Computed values

Task: estimate the rev-vdW-DF2 result for WMoRuPt (Ama2) (in the NbMoRuPt lattice).
Answer: density of states within about 0.2 eV of the Fermi level 0.779 states/eV per atom

Q: What does vdW-DF-cx give for Ta3PtB4 (Pmmm)?
A: The density of states within about 0.2 eV of the Fermi level is 0.398 states/eV per atom.

Task: estimate the DFT-HSE06 result for ZnPbSn2P3Sb (P1).
Answer: volume 27.5 Å³/atom

Q: What does DFT-r2SCAN give for BaLaZn2Ga2 (P-3m1)?
A: The density of states within about 0.2 eV of the Fermi level is 0.365 states/eV per atom, the Drude plasma energy (mean over directions) is 2.939 eV, the Drude plasma energy (in the basal plane) is 3.365 eV, the Drude plasma energy (along c) is 1.806 eV, the resistivity times mean free path, ρλ (mean over directions) is 29.92 10⁻¹⁶ Ω m² and the resistivity times mean free path, ρλ (in the basal plane) is 23.10 10⁻¹⁶ Ω m².